Computed values

1. ZnCdSeTe (space group #160), -0.8% biaxial strain in the (0001) plane: PBE strain component in the direction normal to (0001) 0.548 %
2. ordered Sn₀.₅Ge₀.₂₅Si₀.₂₅ (space group #25), +2% biaxial strain in the (001) plane, other dimensions held: GFN1-xTB (tight binding) (remark: without LO-TO splitting) top zone-centre optical mode 325 cm-1
3. ordered In₀.₅Al₀.₅N (space group #156), on the lattice of InGaN2: PBEsol (remark: without LO-TO splitting) top zone-centre optical mode 671 cm-1
4. PdCoSi₄ (space group #141): PBE (remark: doubtful: it includes the strain energy of another functional's geometry) enthalpy of formation -0.3 eV atom⁻¹
5. Mo₃WS₅Se₃ (space group #6), +2.25% shear strain between [010] and [001]: PBE+D3(BJ) min. optical phonon freq. at Γ (imag. as negative) 30.00 cm-1
6. InSbTe3, sheet: HSE06@PBE calculated bandgap 0.8 eV
7. potassium chlorostannate (space group #225): LDA calculated minimum vertical band gap 2.059 eV
8. V₂Ti₅C₂N₅ (space group #160), -3% biaxial strain in the (0001) plane: PBE density of states N(E) averaged over approximately EF ± 0.4 eV 0.432 states/eV per atom, strain energy 31.64 meV/atom, average in-plane normal stress (+ tensile, − compressive) -18.49 GPa